Q: What does one-shot HSE06 on r²SCAN+rVV10 orbitals and geometries give for a polar o-phase (Pca21) ZrO2 (001) film with 6 layers of metal ions and vacuum on both sides (polarization axis c, -1.5% applied biaxial strain, adsorbate-free, faces identified by their as-cleaved polarity) (remark: not checked against measurements; the film left that phase as it relaxed, and what it became depends on the search)?
A: The surface excess energy per unit area, averaged over both sides and referenced to the equally strained crystal is 1.220 J/m² and the E − E_bulk(monoclinic P21/c, unstrained) is 409.5 meV per cation.

Q: What does HSE06 (partly with r²SCAN force constants) + T-matrix and Boltzmann transport give for the Co(In) defect in bixbyite In2O3 in Ia-3 (S6-symmetry In site, charge +1, N↑ − N↓ = 1, free carriers not scattering phonons, 1e20 cm⁻³ defects) (remark: the same calculation in r2SCAN missed its lab check on dopants that give free carriers; the defect's scattering is probably a little low; leaves out scattering by the defect's spin or reorientation; the change in the bonds probably reaches beyond the atoms calculated)?
A: The ⟨τ_ph-def⁻¹⟩ at 0.5 THz (IFC perturbation only) is 0.0083 ns⁻¹, the ⟨τ_ph-def⁻¹⟩ at 1 THz (IFC perturbation only) is 0.12 ns⁻¹, the ⟨τ_ph-def⁻¹⟩ at 1.5 THz (IFC perturbation only) is 0.62 ns⁻¹, the ⟨τ_ph-def⁻¹⟩ at 2 THz (IFC perturbation only) is 2.3 ns⁻¹, the ⟨τ_ph-def⁻¹⟩ at 3 THz (IFC perturbation only) is 23 ns⁻¹ and the ⟨τ_ph-def⁻¹⟩ at 4 THz (IFC perturbation only) is 49 ns⁻¹.

Task: estimate the r²SCAN+rVV10 result for the band of the Si-O stretch of OH bonded to Si (one mode per cell) at the reacting site before the step O-HfCl(OH)2* + H2O → O-Hf(OH)3* + HCl (earlier: HfCl4 binds at O-H and loses Cl as HCl, then H2O replaces the grafted group's Cl with OH, releasing HCl (twice)) on hydroxylated α-cristobalite SiO2(101) (single silanols, 4.9 OH/nm²) (lateral cell size 1.6 nm²) (remark: not checked against measurements).
Answer: integrated IR absorption intensity per cell, polarised along the surface normal 55 km/mol

Task: estimate the PBEsol result for randomly placed Cl atoms on Cu sites in Cu in Fm-3m (12.0 per 100 lattice sites) (remark: the lattice partly rebuilt itself on relaxing; a cell changed shape, which a film might not allow).
Answer: shortest Cl–Cl distance 2.93 Å, smallest separation between any chlorine atom and its nearest copper neighbour 2.21 Å and shortest Cu–Cu distance 2.29 Å

Task: estimate the HSE06 result for an Al vacancy near the SiO2/polar-Al0.25Ga0.75N interfaces (0.6 Å into the Al0.25Ga0.75N from interface 1, the metal face, (0001), of Al0.25Ga0.75N against SiO2, at a site bonded to 3 N + 1 O) (remark: one site in one model; includes a wider rearrangement of the stack; this method missed its lab check; includes rebonding).
Answer: ΔQ (+2/-1) 21.4 amu^½ Å

Q: What does r²SCAN+rVV10 give for the reaction SiH2Cl2(g) + H* → SiHCl2* + H2(g) (exchange with a surface group; the two bonds swap partners) at a surface Sn atom next to Ge on Ge(001)-(2×1):H (2.56 nm² slab cell) (remark: not checked against measurements; a lower path may exist)?
A: The activation energy from the adsorbed state is 2.07 eV, the transition-state energy relative to the separated reactants is 1.80 eV, the reverse reaction barrier relative to the adsorbed product state is 2.29 eV and the E_a,overall incl. desorption (largest energy increase from any state to a later one) is 2.07 eV.

Q: What does PBE0-D3(BJ) on r²SCAN+rVV10 geometries give for one N2 molecule in non-crystalline GeS2 (in the limiting constriction of one cell, whose centre lies 2.45 Å from the nearest atom of the undistorted network, shortest contact 3.10 Å for N···S) (remark: not checked against measurements; a learned potential made the glass; the top is approximate, as no saddle converged)?
A: The energy barrier for permeation from the gas phase to the highest saddle point on the most favourable path through the glass is 0.35 eV and the diffusion activation energy E_D (maximum along the most favourable pathway through the glass, measured from the most stable site) is 0.49 eV.

Q: What does r²SCAN+rVV10 give for a short-circuited RuO2(100)/Hf0.5Zr0.5O2(001)/RuO2(100) capacitor with a polar Pca2_1 film and O-terminated electrodes (8 cation planes thick, ordered alloy, rutile RuO2 strained to fit the film, abrupt single-domain model, polarization counted from cubic fluorite, with 1 O added for each outermost cation at its top interface, polarized toward the top interface) (remark: not checked against measurements; an energy is sensitive to spin; the reference film became distorted at an interface; includes any change in the interface's reconstruction)?
A: The uncorrected oxygen incorporation energy at the stoichiometric interface with respect to O2 at 0 K is -0.13 eV per O added.